We ran rVV10 on cubic lanthanum dihydride and found that its lattice constant a is 5.687 Å. As measured, it has a = 5.663 Å (fluorite).
We ran rev-vdW-DF2 on titanium(III) oxychloride (TiOCl) (space group Pmmn) and found that its elastic constant C33 is 28.9 GPa, its elastic constant C44 is 15.5 GPa and its elastic constant C66 is 44.2 GPa.
We ran LDA on manganese(II) bromide (MnBr$_{2}$) (space group P-3m1) and found that its spin moment of Mn is 4.22 μB. When it is measured, the ordered moment is 5 μB (CdI2 type, for Mn).
We ran PBE0 on antifluorite potassium oxide and found that its computed band gap is 3.83 eV.
We ran BLYP on BaPd(IO$_{3}$)$_{4}$ (space group P1) and found that its formation energy is -0.62 eV/atom.
When MnPd (space group Pm-3m) is calculated with SCAN, the spin moment of Mn is 4.10 μB. Measurements on MnPd (CuAuI type, P4/mmm) find an ordered moment of 4.4 μB (for Mn, 298 K, neutron diffraction).
When LaCuOSe (space group P4/nmm) is calculated with HSE06, the formation energy is -2.20 eV/atom.
When silver iodate (AgIO$_{3}$) (space group Pca2$_{1}$) is calculated with HSE06+D3, the computed least direct gap is 4.06 eV. In experiments on it, the band gap is 3.4 eV (approximate value).